First-principles data

formula & space group & theory & remark & result \\
\hline
tetragonal ZnCdMg$_2$O$_4$ & No. 115 & PET-OMat-S+D3(BJ) (machine-learned potential) & - & wavenumber of the lowest-lying optical phonon at the Brillouin zone centre (negative if imaginary) 75.60 cm-1; direction-averaged lattice contribution to the thermal conductivity at room temperature 20.60 W/mK; lattice thermal conductivity perpendicular to the c axis at room temperature 25.81 W/mK; lattice thermal conductivity κ$_L$ along c at room temperature 10.18 W/mK; orientation-averaged phonon thermal conductivity at room temperature for isotopically pure material 21.97 W/mK \\
trigonal Sr$_3$P$_2$ & No. 164 & PET-OMAD-S (machine-learned potential) & without LO-TO splitting & highest Γ-point phonon frequency 227 cm-1 \\
Hg3CdSSe3 & R3m & HSE06 & - & computed band gap 0.0 eV \\
rhombohedral Pb$_3$CdSeTe$_3$ & No. 160 & r2SCAN & - & m$_e$* 0.20 m_e \\